DFT results

## bare Ge(100), with buckled dimers (p(2×2)), Al atom (bonded to 2 C and Cl, and to Ge of the surface) of intact adsorbed AlMe2Cl, coverage 0.78 per nm²
HSE06 ΔSCF on r2SCAN+rVV10 geometries results
remark: its lab check passed, but had no case like this; its calibration, in a metal, may not carry over; at best metastable, as a reacted form is lower
Al 2p3/2 core-level binding energy (CLBE, from the surface's pre-adsorption vacuum level, aligned to one measured peak): 77.60 eV

## wurtzite aluminum nitride (#186), Si–Hf defect pair (Si<sub>Al</sub>–Hf<sub>Al</sub>), charge 0, atom: Si with 4 N at 1.82 to 2.10 Å, part of the defect
HSE06 ΔSCF on r2SCAN geometries results
remark: such values missed their lab check; the frozen core may make Si's shifts 10 to 20% too large
Si 2p core-level binding energy shift relative to substitutional Si on the Al site in charge state +1: -1.78 eV